DFT results

We ran r²SCAN on HSE06 geometries on a Fe–In defect pair (Fe_i–In_Si) in diamond cubic Si (space group Fd-3m, no. 227) (charge state +1, S = 2, approximately Cs symmetry) and found that its net spin on all the Fe atoms is 2.70 electrons, its net spin on all the In atoms is 0.09 electrons and its net spin on all the Si atoms is 1.22 electrons.

We ran DD-PBE0 on HSE06 geometries on a Fe interstitial (Fe_i) in alpha-quartz SiO2 (space group P3_221, no. 154) (spin-2 center in the +2 charge state, symmetry close to C1) and found that its net spin on all the Fe atoms is 3.79 electrons, its net spin on all the O atoms is 0.21 electrons and its net spin on all the Si atoms is 0.01 electrons.

When Fe on Sn's site in rutile SnO2 (space group P42/mnm) (charge 0, spin 2, about D2h symmetry) is calculated with DD-PBE0 on HSE06 geometries, the net spin on all the Fe atoms is 3.74 electrons, the net spin on all the O atoms is 0.22 electrons and the net spin on all the Sn atoms is 0.04 electrons.

When Fe on Hf's site in monoclinic HfO2 (space group P21/c) (charge +2, spin 3, about C1 symmetry) is calculated with PBEsol on HSE06 geometries (remark: a lower, rearranged state exists; not a gapped ground state in this method), the net spin on all the Fe atoms is 3.21 electrons, the net spin on all the Hf atoms is -0.01 electrons and the net spin on all the O atoms is 2.80 electrons.

We ran r²SCAN on HSE06 geometries on a Fe atom occupying an In lattice site (Fe_In) in bixbyite In2O3 (q = 0, S = 5/2, 6-fold coordinated In site with a mean O–In distance of 2.19 Å, approximate C2 symmetry) and found that its net spin on all the Fe atoms is 4.20 electrons, its net spin on all the In atoms is 0.03 electrons and its net spin on all the O atoms is 0.77 electrons.

When Fe on Ga's site next to a vacancy of Ga in wurtzite GaN (space group P63mc) (charge -2, spin 3, about C1 symmetry) is calculated with PBEsol on HSE06 geometries (remark: not a gapped ground state in this method), the net spin on all the Fe atoms is 3.77 electrons, the net spin on all the Ga atoms is 0.19 electrons and the net spin on all the N atoms is 2.04 electrons.

We ran DFT-HSE06 on a Fe atom occupying a Zr lattice site (Fe_Zr) in monoclinic ZrO2 (q = -1, S = 5/2, approximately C1 symmetry) and found that its net spin on all the Fe atoms is 4.31 electrons, its net spin on all the O atoms is 0.66 electrons and its net spin on all the Zr atoms is 0.03 electrons.

When a Fe atom occupying a Hf lattice site (Fe_Hf) in HfZrO4 (space group Pc, no. 7) (polar orthorhombic phase, Hf and Zr in alternate (001) planes, charge 0, spin 3, about C1 symmetry) is calculated with DD-PBE0 on HSE06 geometries (remark: a lower, rearranged state exists), the net spin on all the Fe atoms is 4.26 electrons, the net spin on all the Hf atoms is 0.00 electrons, the net spin on all the O atoms is 1.73 electrons and the net spin on all the Zr atoms is 0.01 electrons.

When a Fe atom occupying a Ti lattice site (Fe_Ti) in rutile (TiO2) (charge state +2, S = 2, approximately Cs symmetry) is calculated with r²SCAN on HSE06 geometries, the net spin on all the Fe atoms is 2.33 electrons, the net spin on all the O atoms is 1.74 electrons and the net spin on all the Ti atoms is -0.07 electrons.

We ran DFT-HSE06 on a Fe atom occupying a Si lattice site (Fe_Si) in sinoite (Si2N2O) (spin-2 center in the -2 charge state, symmetry close to C1) and found that its net spin on all the Fe atoms is 3.62 electrons, its net spin on all the N atoms is 0.21 electrons, its net spin on all the O atoms is 0.10 electrons and its net spin on all the Si atoms is 0.07 electrons.

We ran DFT-HSE06 on a Fe interstitial (Fe_i) in beta-Si3N4 (q = +1, S = 3/2, approximately S6 symmetry) and found that its net spin on all the Fe atoms is 2.93 electrons, its net spin on all the N atoms is 0.10 electrons and its net spin on all the Si atoms is -0.03 electrons.